compound  theory  Mo-H distance in the transition state (breaking bond) [Å]  magnitude of the transition state's imaginary frequency (rigid slab) [cm-1]  net Bader charge on the adsorbate in the transition state [e]  zero-point correction to the forward barrier [eV]
the reaction MoH* → Mo* + H* on Mo(321)  rev-vdW-DF2  3.23  248  -0.54  -0.02